First-principles data

When Pt$_4$S$_2$Se$_5$Te (P3m1) (ε$_{biax}$ = +1.5% in the (0001) plane) is calculated with rVV10, the min. optical phonon freq. at Γ (imag. as negative) is 24.27 cm^-1.

We ran AM05 on HfMnF$_6$ (R-3) and found that its min. optical phonon freq. at Γ (imag. as negative) is -33.45 cm^-1.

We ran BEEF-vdW on alpha-Li$_2$O (+4.5% axial strain in the [001] direction) and found that its min. optical phonon freq. at Γ (imag. as negative) is 382.2 cm^-1.

We ran DFT-r2SCAN on InNi$_6$Ta (P4/mmm) and found that its min. optical phonon freq. at Γ (imag. as negative) is 115.2 cm^-1.